Within PET-OMat-S (machine-learned potential), WTa6 (space group Fmmm) is found to have a lowest optical phonon frequency at Γ (imaginary shown as negative) of 33.14 cm-1.
Within r2SCAN, half-Heusler ZrCoBi (uniaxial strain ε = +0.75% along [110]) is found to have a volume per atom of 19.8 Å³ per atom.